Crystal; Symmetry; Case; Method; Quadrupole coupling eQVzz/h of ⁶⁹Ga [MHz]; Net spin on the atom (in its Voronoi cell) [electrons]
wurtzite GaN; P63mc; Ru on Ga's site, charge +2, spin 1/2, about Cs symmetry, nucleus: Ga with 4 N at 1.93 to 2.03 Å, 3.26 Å from the atom with the most spin; PBEsol on HSE06 geometries; 27.8; 0.010